First-principles data

A Cl atom (in ClF, which has no bond to the surface; bonded to F) of reacted ClF3 (split into ClF (with no bond to the surface), CH3F (with CH3 from the slab, with no bond to the surface) and F (on Si)) on SiO<sub>2</sub> (amorphous, Si-CH<sub>3</sub> coverage 4.1 nm⁻²) (coverage 0.69 × 10¹⁴ cm⁻²) was studied in r2SCAN+rVV10 (remark: one small patch, and a learned potential made the glass; other products may be lower), where its r(Cl-F) equals 1.64 Å and its height along the surface normal, measured from the adsorbate-free slab's topmost heavy atom equals 0.6 Å.
Within ωB97X-D3(BJ), gaseous SO2Cl⁻ (singlet, anion of: chlorodioxosulfur) is found to have a harmonic vibrational frequency of mode 1 of 6 (ascending order) of 180 1/cm, a harmonic vibrational frequency of mode 2 of 6 (ascending order) of 208 1/cm, a harmonic vibrational frequency of mode 3 of 6 (ascending order) of 378 1/cm, a harmonic vibrational frequency of mode 4 of 6 (ascending order) of 549 1/cm, a harmonic vibrational frequency of mode 5 of 6 (ascending order) of 1172 1/cm and a harmonic vibrational frequency of mode 6 of 6 (ascending order) of 1315 1/cm.
Within r2SCAN+rVV10, polar orthorhombic (Pca21) Hf0.5Zr0.5O2 with Mg on 3.12% of the cation sites and compensating vacancies on 1.56% of the O sites ((001) film at -2% biaxial strain, one quasi-random Zr16Hf15MgO63 cell) is found to have a mean Bader net atomic charge on magnesium of 1.77 e, a mean Bader net atomic charge on hafnium of 2.72 e, a mean Bader net atomic charge on zirconium of 2.68 e and a mean Bader net atomic charge on oxygen of -1.36 e.
Within ωB97X-D3(BJ), gaseous MoCl(NCMe)2⁺ (quintet, cation of: bis(acetonitrile)chloromolybdenum) is found to have a Hirshfeld spin population on each acetonitrile ligand of 0.17.